Calculated properties

According to r2SCAN+rVV10, the ligand transfer F* + SiCl(CH3)3 → Cl* + SiF(CH3)3, which hands Cl to a top Si atom (originally bonded to 3 O and 1 F) on α-cristobalite SiO2(101) with 4.9 F per nm² (1.63 nm² cell) (remark: not checked against measurements) has an energy of adsorption before the reaction step (negative if bound) of -0.44 eV, an overall reaction energy, separated reactants to separated products of 0.14 eV, a final-state energy before desorption, relative to the separated reactants of -0.20 eV and an energy change on desorption of the gaseous product of 0.34 eV.